Computed values

rev-vdW-DF2//r²SCAN+rVV10 gives the reaction [C4H9O3P]H* + Hf(OtBu)4 → [C4H9O3P]Hf(OtBu)3* + tBuOH (Hf(OtBu)4 = tetrakis(tert-butoxo)hafnium) at a full inhibitor layer of butylphosphonic acid (bound by BuPO3H2 → PC4H10O3* + ½ H2; 5.4 per nm²), less one molecule per cell, on clean Cu(111) surface (simulation cell cross-section 1.48 nm²) (remark: not checked against measurements; a chelated product may be lower; a product has no bond to the surface, and might desorb; the reference layer relaxed to a lower form) an energy change of reaction from isolated reactants to adsorbed products of 1.08 eV.
rev-vdW-DF2 predicts that the F-transfer step from adsorbed SiH2F2 to the Ir(211) surface, SiH2F2* → SiH2F* + F* (remark: not checked against measurements; a pose with a barely broken bond is lower) has a reaction energy with each species adsorbed separately of -0.09 eV.
r²SCAN+rVV10//rev-vdW-DF2 predicts that breakdown of CNH already adsorbed on ruthenium (0001) into NH* and adsorbed C (remark: not checked against measurements) has a reaction energy with each species adsorbed separately of -1.12 eV.
rev-vdW-DF2//r²SCAN+rVV10 gives the reaction AlMe3 → AlC2H6* + CH3* (AlMe3 = trimethylaluminium) on amorphous SiO2 film surface with an areal OH density of 4.1/nm² (simulation cell cross-section 1.45 nm²) (remark: not checked against measurements; one patch of a glass that a learned potential made; the slab has a lower form) an energy change of reaction from isolated reactants to adsorbed products of -2.45 eV.
optB88-vdW//rev-vdW-DF2 gives the reaction Al(CH3)2* + TiBr4* → Al(CH3)2Br* + TiBr3* on Al-terminated Al3Ti(110) (remark: this method puts whole depositions too far uphill; the program warned about an electronic state; an adsorbate has partly split) a reaction energy with each species adsorbed separately of 0.23 eV.
r²SCAN+rVV10 gives the reaction [C6H17N2Si]* + Mo(CO)6 → [C6H17N2Si]Mo(CO)5* + CO at a full inhibitor layer of bis(dimethylamino)dimethylsilane (bound by SiMe2(NMe2)2 → SiC6H17N2* + ½ H2; 2.0 per nm²) on clean Mo(110) surface (simulation cell cross-section 1.54 nm²) (remark: not checked against measurements; other bonds change too) an energy change of reaction from isolated reactants to adsorbed products of 0.23 eV and a reaction energy to the fully separated products, referenced to the separated reactants of 0.38 eV.
r²SCAN+rVV10//rev-vdW-DF2 predicts that the reaction CH2CO* + O* → CHCO* + OH* on the Co(0001) surface (remark: not checked against measurements) has a reaction energy with each species adsorbed separately of -0.49 eV.
optB88-vdW//r²SCAN+rVV10 predicts that the reaction C2H5O* + H2O → EtOH + OH* at a full inhibitor layer of ethanol (bound by EtOH → C2H5O* + ½ H2; 6.7 per nm²) on bare W(110) (1.48 nm² cell) (remark: r2SCAN+rVV10 missed its lab check on layers' densities and losses; the gaseous product is hardly bound there) has an energy change of reaction from isolated reactants to adsorbed products of -0.42 eV.
HSE06-D3(BJ)//r²SCAN+rVV10 gives the etch step (*Si)3Si• + Br2(g) → (*Si)3SiBr + Br(g) (the dangling bond taking Br from Br2) on Si(111) with a monolayer of H (one on each outermost Si atom) (supercell cross-section 1.15 nm²) (remark: not checked against measurements; without the halogen atom's spin-orbit coupling) an E_rxn (non-interacting products minus non-interacting reactants) of -1.54 eV.
RPBE//rev-vdW-DF2 gives NiSi2(111), Si-terminated: cyclo[C(CH)CCCHCH]* → CHC(C)CHCHC* (remark: not checked against measurements; the surface itself rearranges) a reaction energy with each species adsorbed separately of 0.73 eV.
rev-vdW-DF2//r²SCAN+rVV10 gives the reaction PH3(g) → PH2* + H* (dissociative adsorption) at neighbouring atoms of two dimers in one row (bare Ge and bare Ge) on clean Si(001)-(2×1) (periodic surface cell, 2.36 nm²) (remark: not checked against measurements; the path was followed in a higher electronic state) a reaction energy ΔE, separated reactants → product of -1.02 eV.
rev-vdW-DF2 predicts that *Al(CH3CH(CH2)CH3)3 + *CuI → *Al(CH3CH(CH2)CH3)3I + *Cu over θ-CuAl2(001) (Al-terminated) (remark: this method puts whole depositions too far uphill; the surface itself rearranges) has a reaction energy with each species adsorbed separately of 0.27 eV.
rev-vdW-DF2//r²SCAN+rVV10 predicts that the reaction O-H* + Ru(tmm)(CO)3 → O-Ru(CO)3(tmm·H)* (Ru(tmm)(CO)3 = tricarbonyl(trimethylenemethane)ruthenium) at a full inhibitor layer of acetylacetone (enol) (bound by Hacac + OH* → C5H7O2* + H2O; 3.3 per nm²), less one molecule per cell, on amorphous HfO2 film surface with an areal OH density of 6.7/nm² (simulation cell cross-section 1.19 nm²) (remark: not checked against measurements; one patch of a glass that a learned potential made) has an energy change of reaction from isolated reactants to adsorbed products of 1.10 eV.
RPBE//rev-vdW-DF2 predicts that loss of one H atom from adsorbed SiHCl to the surface, forming SiCl* and H*, on Si-terminated TiSi2 (C54) (111) (remark: not checked against measurements) has a reaction energy with each species adsorbed separately of 0.22 eV.
RPBE//rev-vdW-DF2 predicts that the reaction Hf(NH)* → Hf* + NH* on Hf/N-terminated HfN(100) (remark: this method puts whole depositions too far uphill; the program warned about an electronic state) has a reaction energy with each species adsorbed separately of 1.91 eV.
r²SCAN+rVV10//rev-vdW-DF2 gives the reaction Mo(OH)* → MoO* + H* on Si-terminated hexagonal MoSi2(10-11) (remark: this method puts whole depositions too far uphill) a reaction energy with each species adsorbed separately of -0.30 eV.